DFT results

At the r2SCAN meta-GGA level, Sc₂CuAs [P2₁/m, monoclinic] shows a L* (CIELAB colour) of 67, a CIE 1976 a* coordinate of 4, a b* coordinate in CIELAB colour space of -7 and a colour coordinate C* (CIELAB) of 8.